Relaxed structures from a DFT study of an N vacancy near the interface of SiO2 on the polar faces of GaN

They can include metastable forms and reference structures, such as a clean host or a free molecule. Learned potentials proposed many of the starting structures, and made any amorphous part.

A periodic cell (Ga158H12N149O146Si66, charge +1), relaxed in HSE06:
531
Lattice="11.0371 11.4701 0 -11.9201 11.4701 0 0.483 -0.349 25.1699" pbc="T T T"
N -9.175 8.863 0.437
N -3.024 7.227 0.506
N 2.286 8.872 0.467
N -3.492 18.707 0.514
N -6.893 11.135 0.61
N 4.567 11.075 0.644
N -2.107 4.196 0.688
N 3.229 5.787 0.698
N 0.107 6.502 0.71
N -6.07 8.021 0.688
O 5.414 8.072 0.712
N -2.549 15.693 0.708
N 5.805 16.349 0.729
N -5.677 16.381 0.742
N 2.781 17.212 0.715
N -0.321 17.968 0.718
N 1.004 3.495 0.835
N -0.787 9.588 0.823
N -3.769 10.375 0.847
N -10.035 11.95 0.848
N 1.43 11.951 0.85
N -1.215 21.054 0.822
N -1.167 1.209 0.896
N 7.722 10.376 0.853
N -1.622 12.693 0.904
N -4.731 13.422 0.897
N 6.739 13.391 0.882
N 0.562 14.959 0.853
N -7.817 14.218 0.957
N 3.662 14.197 0.959
Ga -7.404 9.362 1.218
Ga -3.476 5.447 1.252
Ga 1.852 7.084 1.279
Ga -1.24 7.758 1.256
Ga -4.288 8.566 1.325
Ga 3.967 9.416 1.319
Ga -10.447 10.106 1.317
Ga 0.993 10.121 1.33
Ga -3.911 16.926 1.286
Ga 1.448 18.545 1.265
Ga -1.646 19.224 1.26
Ga -2.519 2.445 1.421
Ga 2.752 4.019 1.415
Ga -0.372 4.758 1.353
Ga 4.974 6.148 1.396
Ga 7.301 8.593 1.381
Ga -5.171 11.605 1.388
Ga 6.287 11.593 1.38
Ga -8.208 12.373 1.355
Ga 3.26 12.368 1.351
Ga -2.953 13.932 1.442
Ga 2.319 15.477 1.438
Ga -0.797 16.231 1.371
Ga 4.559 17.676 1.362
Ga 0.56 1.726 1.495
Ga -2.039 10.919 1.49
Ga 9.465 10.919 1.496
Ga 0.108 13.197 1.501
Ga -6.049 14.668 1.522
Ga 5.43 14.664 1.52
N -3.428 5.509 3.244
N -1.237 7.792 3.241
N -7.393 9.332 3.216
N 1.452 18.53 3.245
N -1.678 19.261 3.241
N 2.76 4.001 3.349
N -0.343 4.738 3.308
N -6.497 6.266 3.304
N 4.981 6.281 3.302
N 1.884 7.06 3.251
N 7.179 8.55 3.288
N -4.297 8.552 3.275
N 4.076 9.313 3.253
N -10.462 10.084 3.275
N 1.01 10.085 3.285
N -5.177 11.61 3.344
N 6.298 11.599 3.341
N -8.249 12.379 3.329
N 3.226 12.369 3.332
N -0.781 16.211 3.322
N -3.871 16.986 3.261
N 0.576 1.695 3.411
N -2.071 10.865 3.412
N 9.411 10.86 3.413
N 0.131 13.163 3.419
N -2.979 13.929 3.389
N 8.499 13.918 3.373
N -6.061 14.683 3.431
N 5.417 14.67 3.431
N 2.318 15.459 3.368
Ga 0.1 6.533 3.906
Ga -2.984 7.272 3.932
Ga -6.072 8.06 3.918
Ga 5.408 8.06 3.948
Ga -9.134 8.829 3.929
Ga -0.754 9.556 3.949
Ga 2.772 17.252 3.946
Ga -0.322 18.007 3.907
Ga -1.18 21.027 3.948
Ga -1.197 1.19 4.02
Ga 0.991 3.492 3.988
Ga -2.116 4.252 3.953
Ga -5.17 5.008 3.974
Ga 3.198 5.786 3.953
Ga 2.317 8.823 3.955
Ga -3.853 10.33 3.969
Ga 7.631 10.344 3.982
Ga -6.943 11.093 3.958
Ga 4.535 11.101 3.973
Ga -10.016 11.862 3.962
Ga 1.457 11.864 3.971
Ga -1.642 12.656 4.026
Ga -4.738 13.386 4.01
Ga 6.74 13.384 4.005
Ga -7.847 14.167 3.998
Ga 3.634 14.161 4.003
Ga 0.552 14.958 3.999
Ga -2.549 15.724 3.97
Ga -5.608 16.478 3.989
Ga -3.41 18.74 3.954
N 0.993 3.472 5.917
N -2.115 4.251 5.902
N 3.224 5.773 5.889
N 0.119 6.529 5.872
N -2.981 7.283 5.893
N -6.06 8.056 5.889
N 5.42 8.057 5.9
N -9.134 8.836 5.887
N 2.34 8.835 5.901
N -0.74 9.564 5.897
N -3.851 10.331 5.921
N 7.63 10.33 5.926
N -6.94 11.097 5.918
N 4.538 11.095 5.926
N -10.032 11.859 5.911
N 1.445 11.858 5.919
N -4.754 13.396 5.941
N 6.726 13.391 5.938
N -7.85 14.174 5.943
N 3.629 14.169 5.949
N 0.55 14.941 5.926
N -2.556 15.725 5.913
N -5.623 16.483 5.925
N 5.857 16.478 5.919
N 2.782 17.24 5.889
N -0.32 18.001 5.874
N -3.42 18.756 5.902
N -1.178 21.035 5.895
N -1.642 12.642 5.968
N 9.839 12.642 5.962
Ga -0.34 4.737 6.525
Ga 1.895 7.042 6.509
Ga -1.218 7.797 6.535
Ga -2.073 10.827 6.544
Ga 9.413 10.828 6.544
Ga -2.988 13.93 6.537
Ga 8.491 13.93 6.532
Ga -0.777 16.21 6.531
Ga 1.462 18.515 6.503
Ga -1.651 19.27 6.54
Ga 0.59 1.681 6.56
Ga 2.743 4.001 6.554
Ga -3.432 5.515 6.586
Ga 4.976 6.277 6.579
Ga -4.298 8.553 6.565
Ga 7.185 8.555 6.577
Ga -7.371 9.317 6.569
Ga 4.103 9.318 6.58
Ga 1.003 10.09 6.58
Ga -5.172 11.606 6.564
Ga 6.308 11.608 6.57
Ga -8.275 12.37 6.551
Ga 3.201 12.372 6.559
Ga 0.146 13.151 6.567
Ga -6.07 14.693 6.555
Ga 5.41 14.694 6.553
Ga 2.304 15.472 6.556
Ga -3.872 16.986 6.596
Ga 4.537 17.748 6.568
Ga 0.571 21.558 6.571
N 1.922 7.046 8.431
N 1.483 18.517 8.428
N 0.603 1.67 8.513
N 2.713 4.013 8.49
N -0.344 4.716 8.465
N -3.452 5.51 8.547
N 4.984 6.274 8.534
N -1.222 7.8 8.486
N -4.287 8.558 8.528
N 7.193 8.558 8.533
N -7.356 9.316 8.542
N 4.122 9.316 8.547
N -2.05 10.811 8.49
N 9.432 10.812 8.488
N -5.161 11.611 8.517
N 6.318 11.61 8.52
N -8.282 12.374 8.499
N 3.196 12.373 8.506
N 0.161 13.14 8.52
N -3.004 13.926 8.46
N 8.475 13.926 8.456
N -6.081 14.702 8.497
N 5.397 14.7 8.497
N 2.272 15.482 8.493
N -0.784 16.187 8.471
N 4.543 17.743 8.529
N -1.661 19.27 8.488
N 0.571 21.564 8.544
N 1.01 10.094 8.55
N -3.893 16.981 8.552
Ga 0.151 6.52 8.997
Ga -1.657 12.644 9.01
Ga 9.823 12.646 9.006
Ga -0.286 17.992 8.998
Ga -2.112 4.223 9.122
Ga 2.326 8.796 9.142
Ga -6.937 11.134 9.119
Ga 4.541 11.135 9.125
Ga -4.761 13.419 9.126
Ga 6.718 13.421 9.126
Ga -7.875 14.199 9.057
Ga 3.604 14.201 9.062
Ga -2.552 15.692 9.126
Ga 1.888 20.267 9.137
Ga 0.97 3.461 9.18
Ga 3.208 5.773 9.176
Ga -2.973 7.284 9.193
Ga -6.022 8.025 9.202
Ga 5.457 8.027 9.206
Ga -0.737 9.544 9.206
Ga -3.811 10.341 9.161
Ga 7.671 10.344 9.161
Ga -10.017 11.867 9.223
Ga 1.46 11.867 9.229
Ga 0.53 14.931 9.185
Ga -5.66 16.455 9.241
Ga 5.818 16.456 9.237
Ga 2.77 17.244 9.175
Ga -3.411 18.754 9.197
Ga -1.174 21.015 9.205
N 0.217 6.52 10.86
N -1.69 12.654 10.884
N 9.79 12.654 10.879
N -7.936 14.229 10.939
N 3.543 14.229 10.945
N -0.223 17.991 10.861
N -2.127 4.207 11.057
N 3.223 5.765 11.097
N 2.37 8.801 11.087
N -3.741 10.369 11.106
N 7.741 10.369 11.103
N -6.947 11.15 11.099
N 4.531 11.151 11.104
N -4.799 13.427 11.072
N 6.68 13.428 11.072
N -2.567 15.676 11.06
N 2.783 17.235 11.097
N 1.929 20.271 11.084
N 0.892 3.429 11.198
N -2.974 7.27 11.169
N -5.999 8.05 11.222
N 5.481 8.053 11.219
N -0.692 9.486 11.243
N 0.452 14.899 11.204
N -5.706 16.425 11.249
N 5.772 16.425 11.248
N -3.413 18.738 11.17
N -1.13 20.956 11.243
N -9.992 11.875 11.276
N 1.485 11.876 11.281
Ga -7.354 9.34 11.463
Ga 4.125 9.341 11.468
Ga -0.38 4.842 11.597
Ga -0.82 16.313 11.598
Ga 0.431 1.572 11.694
Ga -1.136 7.594 11.662
Ga -1.944 10.909 11.668
Ga 9.539 10.91 11.664
Ga -5.124 11.63 11.691
Ga 6.357 11.631 11.687
Ga -8.176 12.518 11.726
Ga 3.303 12.519 11.733
Ga -0.012 13.042 11.697
Ga -3.001 13.885 11.655
Ga 8.479 13.886 11.651
Ga -6.205 14.588 11.718
Ga 5.274 14.589 11.722
Ga -1.574 19.065 11.664
Ga 2.711 3.997 11.78
Ga -3.463 5.449 11.765
Ga 1.888 6.999 11.776
Ga 2.27 15.469 11.788
Ga -3.902 16.918 11.769
Ga 1.45 18.47 11.776
Ga -4.211 8.621 11.878
Ga 7.271 8.621 11.871
Ga 1.091 10.034 11.92
Ga 0.654 21.503 11.921
Ga 4.91 6.267 11.954
Ga 4.468 17.734 11.961
O -0.856 6.04 13.047
O -1.296 17.512 13.049
O -0.955 11.809 13.167
O 10.533 11.814 13.162
O -7.046 13.52 13.197
O 4.43 13.525 13.207
H 2.718 3.924 13.309
H 1.666 6.936 13.288
H 2.277 15.403 13.318
H 1.228 18.403 13.289
O -5.272 11.317 13.432
O 6.219 11.317 13.428
O -2.966 13.47 13.417
O 8.516 13.467 13.412
O -3.293 5.304 13.554
O -3.728 16.763 13.556
O 7.417 8.949 13.658
O -4.075 8.954 13.667
O -9.988 9.76 13.663
O 1.475 9.762 13.664
O 4.792 6.384 13.777
O 4.345 17.821 13.788
Si -1.875 5.575 14.24
Si -2.088 12.407 14.239
Si 9.398 12.406 14.233
Si -2.31 17.041 14.241
Si -4.4 10.371 14.389
Si 7.093 10.366 14.378
O -2.972 11.129 14.723
O 8.521 11.122 14.714
Si -6.969 13.883 14.805
Si 4.512 13.884 14.816
O 3.144 8.055 14.922
Si 2.386 9.48 14.946
O 3.565 10.607 14.947
O -5.866 15.089 14.882
O 5.62 15.087 14.891
O 2.723 19.52 14.911
O -1.337 4.249 14.963
Si -9.087 9.466 14.951
O -7.926 10.608 14.984
O -1.761 15.72 14.965
Si 3.927 6.657 15.113
Si 3.495 18.119 15.13
O 2.819 5.468 15.298
O -1.856 6.818 15.275
O -8.418 14.371 15.324
O -2.302 18.284 15.277
O 3.07 14.373 15.354
O 2.386 16.935 15.358
O -0.889 1.679 15.452
O -1.329 13.151 15.454
O 0.978 3.497 15.678
O 6.132 10.24 15.687
O -5.359 10.25 15.702
O 4.977 12.646 15.731
O -6.507 12.655 15.732
O 0.546 14.963 15.713
Si -0.586 3.2 15.93
Si 2.489 4.014 15.917
Si -1.022 14.669 15.939
O -4.098 5.821 16.041
Si -6.732 11.066 15.982
Si 4.756 11.053 15.954
Si 2.056 15.476 15.968
O -4.548 17.286 16.037
Si -5.144 15.761 16.17
Si 6.341 15.768 16.175
O 1.543 9.571 16.308
O 1.093 20.988 16.307
Si -2.95 6.925 16.446
Si -3.402 18.388 16.442
O -6.678 6.767 16.54
O 4.784 6.756 16.527
O -3.275 8.501 16.678
O 8.185 8.492 16.675
O -4.019 14.745 16.712
O 7.466 14.752 16.715
O -0.963 9.85 16.87
O -1.41 21.276 16.865
O -6.293 15.892 17.308
O 5.191 15.898 17.311
O -1.125 3.332 17.468
O 2.623 4.12 17.5
Si -2.441 9.63 17.503
Si 0.511 9.586 17.519
Si 9.03 9.614 17.496
O 4.276 10.742 17.466
O -7.213 10.791 17.5
O -1.575 14.804 17.473
Si 0.061 20.998 17.517
O 2.178 15.553 17.557
O 8.136 10.949 17.683
O -3.352 10.952 17.696
Si 5.273 5.915 17.847
O -2.35 6.444 17.868
Si 4.843 17.391 17.859
O -2.803 17.911 17.866
Si -2.65 3.188 18.051
Si -3.101 14.654 18.051
O 0.567 8.171 18.328
O 0.108 19.573 18.313
O -10.57 10.735 18.537
O 0.922 10.792 18.538
O -4.861 6.41 18.693
O 6.603 6.411 18.684
O -3.345 13.273 18.831
O 8.135 13.271 18.822
Si 2.754 4.853 18.91
O 4.07 5.804 18.914
O 3.638 17.273 18.924
O -2.075 9.19 19.024
O 9.384 9.174 19.022
Si 4.458 11.25 18.986
Si -7.02 11.266 19.032
Si -3.893 11.767 19.003
Si 7.584 11.767 18.983
Si 2.343 16.293 18.964
O -3.104 4.344 19.102
Si -3.328 5.951 19.065
O 5.996 11.703 19.145
O -3.564 15.812 19.098
Si -3.786 17.418 19.057
O 1.472 5.791 19.214
O -5.479 11.709 19.174
O 3.56 12.581 19.203
O -7.903 12.603 19.292
O 1.051 17.217 19.291
Si 1.015 7.287 19.611
Si 0.565 18.725 19.621
O 2.907 3.632 19.933
O -7.442 10.024 20.014
O 4.047 10.023 20
O 2.57 15.08 19.997
Si -10.716 11.301 20.052
Si 0.781 11.32 20.067
O 1.652 1.373 20.249
O 2.296 8.012 20.287
O -3.296 11.077 20.349
O 8.163 11.071 20.336
O 1.266 12.845 20.304
Si -8.793 13.548 20.268
Si 2.765 13.506 20.279
O 1.827 19.495 20.269
Si -2.016 10.101 20.367
Si 9.441 10.094 20.358
O -2.856 6.612 20.454
O -0.753 11.098 20.498
O 10.709 11.078 20.491
O -3.326 18.078 20.452
O -0.226 7.125 20.663
O -0.693 18.589 20.665
Si -8.601 9.359 20.945
Si 2.894 9.361 20.941
O 1.698 10.432 21.055
O -9.784 10.454 21.056
Si -1.693 7.36 21.294
Si -2.161 18.83 21.287
O -1.971 8.945 21.48
O -2.455 20.413 21.48
O 3.662 13.474 21.617
O -7.99 13.661 21.666
O -6.544 11.547 22.347
O -8.228 8.934 22.478
O 3.302 8.939 22.485
O 4.876 11.285 22.476
O -1.811 6.765 22.827
Si 4.458 12.792 22.836
Si -7.104 12.969 22.799
O -2.307 18.253 22.824
O 4.968 4.65 23.441
O -5.755 8.967 23.427
O -0.403 4.598 23.549
O 2.37 5.162 23.534
O 1.137 7.679 23.519
O 5.651 13.634 23.543
O 4.481 15.893 23.526
O -0.875 16.113 23.543
O 0.688 19.126 23.52
O -1.687 2.237 23.606
O -3.119 4.396 23.617
O -5.932 13.792 23.571
O -2.168 13.762 23.628
O 1.9 16.51 23.563
O 1.123 1.185 23.732
O -4.487 6.584 23.65
O 6.885 6.685 23.694
O 0.667 12.668 23.744
O -3.566 16.003 23.676
O 8.222 8.643 23.833
O -3.15 8.665 23.827
Si 2.304 8.722 23.785
Ga 5.562 10.265 23.784
Ga -5.884 10.707 23.786
O -1.585 10.698 23.834
O 9.858 10.677 23.817
O 7.209 11.075 23.803
O -4.146 11.247 23.828
O 3.861 18.357 23.791
Si 1.855 20.178 23.785
Ga 0.761 5.925 23.917
Si -2.944 7.081 23.936
O 4.293 7.074 23.878
O -9.834 10.204 23.882
O 1.671 10.217 23.869
Ga 6.168 15.41 23.938
Ga -5.332 15.528 23.95
Ga 0.348 17.376 23.927
Si -3.435 18.519 23.94
Si -1.685 3.776 24.033
O -8.221 12.508 23.95
O 3.255 12.516 23.957
Ga -0.619 0.903 24.094
Si 3.811 5.503 24.071
Si -5.733 7.559 24.087
Si 5.728 7.803 24.079
Ga -1.087 12.411 24.097
Si -2.14 15.299 24.058
Si 3.354 16.836 24.089
Si -3.041 10.195 24.251
Si 8.418 10.171 24.252
Si -9.605 11.752 24.261
Si 1.868 11.768 24.26
H 1.487 3.079 24.984
H -0.355 9.361 24.978
H -4.269 13.032 25.044
H 7.156 13.012 25.028
H 1.057 14.555 25.001
H -0.776 20.818 24.977
H -7.244 13.872 25.113
H 4.203 13.867 25.114
